## CsVOBrCl3 (P1)
OFR2 results
V/N: 27 Å³/atom

## Sr5Mg (P-6m2)
DFT (r2SCAN) results
crystal density: 2.479 g/cm³
mean nearest-neighbour distance: 3.956 Å
a: 4.280 Å
cell parameter along the c axis: 19.52 Å
Sr-site bond length averaged over the 12 nearest neighbours: 4.233 Å